Simulation summary

* Hf3Co8Cu [R3m], u: 6.9, double counting: fixed, bands: pbesol, kelvin: 600: PBEsol+DMFT at 600 K with U = 6.9 eV and a fixed double counting change in resistivity ρ on lowering the assumed scattering rate from Γ to Γ/10 54 %
* Mn2Pd3 [I4/mmm], j: 0.4, double counting: fixed, bands: r2scan, kelvin: 600: r2SCAN+DMFT at 600 K with J = 0.4 eV and a fixed double counting change in resistivity ρ on lowering the assumed scattering rate from Γ to Γ/10 3 %, paramagnetic-state power factor at 600 K from dynamical mean-field theory 0.0 μW/(cm K²), κ_e(600 K) from paramagnetic DMFT 12.4 W/(m K)
* rhombohedral TbNb2Fe9 [#166]: r2SCAN+DMFT at 600 K with a fixed double counting change in resistivity ρ on lowering the assumed scattering rate from Γ to Γ/10 9 %, paramagnetic-state power factor at 600 K from dynamical mean-field theory 0.1 μW/(cm K²), κ_e(600 K) from paramagnetic DMFT 15.2 W/(m K)
* HoFeCo [Imma]: r2SCAN+DMFT at 600 K with a fixed double counting change in resistivity ρ on lowering the assumed scattering rate from Γ to Γ/10 10 %, κ_e(600 K) from paramagnetic DMFT 12.4 W/(m K)
* hexagonal MnRuAs [#189]: r2SCAN+DMFT at 600 K with a fixed double counting change in resistivity ρ on lowering the assumed scattering rate from Γ to Γ/10 1 %, paramagnetic-state power factor at 600 K from dynamical mean-field theory 0.1 μW/(cm K²), κ_e(600 K) from paramagnetic DMFT 6.1 W/(m K)
* monoclinic MgIrO4 [#14]: r2SCAN+DMFT at 600 K change in resistivity ρ on lowering the assumed scattering rate from Γ to Γ/10 57 %
* HfCoGa [P-62m]: r2SCAN+DMFT at 600 K with a fixed double counting change in resistivity ρ on lowering the assumed scattering rate from Γ to Γ/10 81 %
* rhombohedral Tb2Fe3Al [#166]: r2SCAN+DMFT at 600 K with a fixed double counting change in resistivity ρ on lowering the assumed scattering rate from Γ to Γ/10 14 %, κ_e(600 K) from paramagnetic DMFT 13.8 W/(m K)
* rhombohedral Fe3GaN [#166]: r2SCAN+DMFT at 600 K with a fixed double counting change in resistivity ρ on lowering the assumed scattering rate from Γ to Γ/10 13 %, paramagnetic-state power factor at 600 K from dynamical mean-field theory 0.0 μW/(cm K²), κ_e(600 K) from paramagnetic DMFT 9.5 W/(m K)
* rhombohedral Co7Ni6 [#166]: r2SCAN+DMFT at 600 K with a fixed double counting change in resistivity ρ on lowering the assumed scattering rate from Γ to Γ/10 19 %, κ_e(600 K) from paramagnetic DMFT 26.7 W/(m K)
* Mn3Fe [Pmmm]: r2SCAN+DMFT at 600 K with a fixed double counting change in resistivity ρ on lowering the assumed scattering rate from Γ to Γ/10 5 %, paramagnetic-state power factor at 600 K from dynamical mean-field theory 0.0 μW/(cm K²), κ_e(600 K) from paramagnetic DMFT 14.0 W/(m K)
* orthorhombic YMn2PN [#63]: r2SCAN+DMFT at 600 K with a fixed double counting change in resistivity ρ on lowering the assumed scattering rate from Γ to Γ/10 5 %, electronic contribution to the thermal conductivity at 600 K (DMFT) 7.54 W/(m K)
* orthorhombic Nd2CoN3 [#71], double counting: fixed, bands: r2scan, kelvin: 600: r2SCAN+DMFT at 600 K with no U on the anions and a fixed double counting change in resistivity ρ on lowering the assumed scattering rate from Γ to Γ/10 55 %
* orthorhombic Mn6CoRu [#65]: r2SCAN+DMFT at 600 K with a fixed double counting change in resistivity ρ on lowering the assumed scattering rate from Γ to Γ/10 4 %, paramagnetic-state power factor at 600 K from dynamical mean-field theory 0.0 μW/(cm K²), κ_e(600 K) from paramagnetic DMFT 13.9 W/(m K)
* hexagonal ThMn6Ga2Sn4 [#191]: r2SCAN+DMFT at 600 K with a fixed double counting change in resistivity ρ on lowering the assumed scattering rate from Γ to Γ/10 1 %, paramagnetic-state power factor at 600 K from dynamical mean-field theory 0.0 μW/(cm K²), κ_e(600 K) from paramagnetic DMFT 7.1 W/(m K)
* cubic Co2FeGa [#225]: r2SCAN+DMFT at 600 K with a fixed double counting change in resistivity ρ on lowering the assumed scattering rate from Γ to Γ/10 8 %, paramagnetic-state power factor at 600 K from dynamical mean-field theory 1.6 μW/(cm K²), electronic contribution to the thermal conductivity at 600 K (DMFT) 8.99 W/(m K)
* FeB-type manganese monoboride [#62], j: 1.1, double counting: fixed, bands: r2scan, kelvin: 600: r2SCAN+DMFT at 600 K with J = 1.1 eV and a fixed double counting change in resistivity ρ on lowering the assumed scattering rate from Γ to Γ/10 2 %, paramagnetic-state power factor at 600 K from dynamical mean-field theory 0.0 μW/(cm K²), κ_e(600 K) from paramagnetic DMFT 8.7 W/(m K)
* tetragonal Tc8Co [#139]: r2SCAN+DMFT at 600 K with a fixed double counting change in resistivity ρ on lowering the assumed scattering rate from Γ to Γ/10 68 %
* tetragonal NdFe2Ge2 [#139], j: 0.4, double counting: fixed, bands: r2scan, kelvin: 600: r2SCAN+DMFT at 600 K with J = 0.4 eV and a fixed double counting change in resistivity ρ on lowering the assumed scattering rate from Γ to Γ/10 54 %
* tetragonal Fe4CoSi [#123]: r2SCAN+DMFT at 600 K with a fixed double counting change in resistivity ρ on lowering the assumed scattering rate from Γ to Γ/10 8 %, paramagnetic-state power factor at 600 K from dynamical mean-field theory 0.3 μW/(cm K²), κ_e(600 K) from paramagnetic DMFT 11.8 W/(m K)
* orthorhombic HfFeAl [#63], double counting: fixed, bands: r2scan, kelvin: 600: r2SCAN+DMFT at 600 K with a fixed double counting change in resistivity ρ on lowering the assumed scattering rate from Γ to Γ/10 31 %, κ_e(600 K) from paramagnetic DMFT 15.1 W/(m K)
* FeSi [Pm-3m]: r2SCAN+DMFT at 600 K with a fixed double counting change in resistivity ρ on lowering the assumed scattering rate from Γ to Γ/10 87 %
* rhombohedral YTi2Fe9 [#166], j: 1.15, double counting: fixed, bands: r2scan, kelvin: 600: r2SCAN+DMFT at 600 K with J = 1.15 eV and a fixed double counting change in resistivity ρ on lowering the assumed scattering rate from Γ to Γ/10 3 %, paramagnetic-state power factor at 600 K from dynamical mean-field theory 0.0 μW/(cm K²), κ_e(600 K) from paramagnetic DMFT 11.6 W/(m K)
* rhombohedral HoMg2Co9 [#166]: r2SCAN+DMFT at 600 K with a fixed double counting change in resistivity ρ on lowering the assumed scattering rate from Γ to Γ/10 33 %, κ_e(600 K) from paramagnetic DMFT 19.9 W/(m K)